{"compound": "W(110) with half a monolayer of O adsorbed at three-fold hollows in a (2×1) pattern", "system": "surface W atom (bonded to 2 O and 10 W, and to C of the adsorbate; 1.2 Å below the adsorbate-free surface's top heavy atom) beside reacted Mo(CO)6 (split into C5MoO5 (on O) and CO (on W)), coverage 0.88 per nm²", "method": "r2SCAN+rVV10", "remark": "other products may be lower", "shortest W-O bond distance [Å]": 2.06, "length of the longest tungsten–oxygen bond [Å]": 2.08, "W-W bond length (min) [Å]": 2.65, "largest bond length d(W–W) [Å]": 3.26, "W(surface)-C(adsorbate) bond distance [Å]": 2.56}